* Ta2VRu5 [Pbam], (100) surface, 13.3 Å film: HSE work function 4.03 eV
* AlGaS$_2$Se [Cm], Cd on the Al site, on 1 of 6 sublattice sites: HSE calculated widest gap near the Fermi level 1.957 eV, calculated gap between filled and empty levels 0.717 eV, net spin moment of the cell 1 μB, largest spin moment on one atom 0.494 μB
* MgS [Pmmn], neutral Mg vacancy (site 2 of 2), 72-atom supercell, S-rich conditions: r²SCAN+D4 formation energy 3.20 eV
* (100)-oriented Ga$_2$PdIrSr surface [P4/nmm], 6.5 Å thick film: DFT-LDA (remark: doubtful: it includes the strain energy of another functional's geometry) surface energy 1.37 J/m²
* 4H(a)-TaSe$_2$, O on the Se site (site 3 of 4), 12.5% O doping: r²SCAN+D3(BJ) lattice constant a 3.379 Å, lattice constant c 24.88 Å, mean distance from the doped site to its 3 nearest neighbours 2.159 Å, change in volume per atom -7.000 %
* Al$_2$FeB$_2$ [P4/mbm], neutral B antisite on the Fe site, 40-site supercell: PBEsol+DMFT largest lasting moment of a d shell in the paramagnet 0.296 μB, largest instantaneous moment of a d shell 1.655 μB
* Ca3PtGa3Sn2 [P-62m], (10-10) surface, 12.5 Å film: HSE calculated band gap 0.00 eV
* Heusler AlRu$_2$Nb, As on the Al site, on 1 of 8 sublattice sites: GGA-PBEsol substitution energy 1.94 eV